the (111) cubic Cu<sub>3</sub>AsS<sub>4</sub> surface (space group P-43m) was studied in r2SCAN, where its molecular H<sub>2</sub>O adsorption energy (DFT, r2SCAN) equals -0.27 eV.
the (11-21) hexagonal Co<sub>6</sub>Si<sub>2</sub>B surface (space group P-62m) was studied in r2SCAN, where its molecular H<sub>2</sub>O adsorption energy (DFT, r2SCAN) equals -0.60 eV.
Within r2SCAN, the (011) orthorhombic NiAl<sub>3</sub> surface (space group Pnma) is found to have a molecular H<sub>2</sub>O adsorption energy (DFT, r2SCAN) of -0.72 eV.
Within r2SCAN, the (10-14) surface of LuZrN2 (space group R-3m) is found to have a molecular H<sub>2</sub>O adsorption energy (DFT, r2SCAN) of -0.72 eV.
Within r2SCAN, the (001) monoclinic HfTa<sub>3</sub>N<sub>6</sub> surface (space group P2<sub>1</sub>/m) is found to have a molecular H<sub>2</sub>O adsorption energy (DFT, r2SCAN) of -1.33 eV.
Within r2SCAN, the (10-10) hexagonal Hf<sub>5</sub>CuPb<sub>3</sub> surface (space group P6<sub>3</sub>/mcm) is found to have a molecular H<sub>2</sub>O adsorption energy (DFT, r2SCAN) of -0.89 eV.
Within r2SCAN, the (0001) surface of Ta2GaC MAX phase (space group P63/mmc) is found to have a molecular H<sub>2</sub>O adsorption energy (DFT, r2SCAN) of -0.77 eV.
Within r2SCAN, the (101) orthorhombic Sc<sub>3</sub>NiGe<sub>2</sub> surface (space group Pnma) is found to have a molecular H<sub>2</sub>O adsorption energy (DFT, r2SCAN) of -1.21 eV.
the (10-10) hexagonal LaRu<sub>3</sub>B<sub>2</sub> surface (space group P6/mmm) was studied in r2SCAN, where its molecular H<sub>2</sub>O adsorption energy (DFT, r2SCAN) equals -0.98 eV.
the (001) tetragonal NiTi<sub>6</sub>N<sub>4</sub> surface (space group I4/mmm) was studied in r2SCAN, where its molecular H<sub>2</sub>O adsorption energy (DFT, r2SCAN) equals -0.55 eV.
Within r2SCAN, the (11-20) surface of Rh3CuAl2 (space group P-3m1) is found to have a molecular H<sub>2</sub>O adsorption energy (DFT, r2SCAN) of -0.45 eV.
the (001) tetragonal LaRu<sub>2</sub>Al<sub>2</sub>B surface (space group P4/mmm) was studied in r2SCAN, where its molecular H<sub>2</sub>O adsorption energy (DFT, r2SCAN) equals -0.74 eV.
the (130) orthorhombic Hf<sub>2</sub>ZrAlN surface (space group Cmcm) was studied in r2SCAN, where its molecular H<sub>2</sub>O adsorption energy (DFT, r2SCAN) equals -1.00 eV.
Within r2SCAN, a (100)-oriented antiperovskite Ti3TlN surface is found to have a molecular H<sub>2</sub>O adsorption energy (DFT, r2SCAN) of -0.73 eV.
Within r2SCAN, the (001) surface of eta-Mn3N2 (space group I4/mmm) is found to have a molecular H<sub>2</sub>O adsorption energy (DFT, r2SCAN) of -0.47 eV.
the (111) L12 TiPt<sub>3</sub> surface was studied in r2SCAN, where its molecular H<sub>2</sub>O adsorption energy (DFT, r2SCAN) equals -0.95 eV.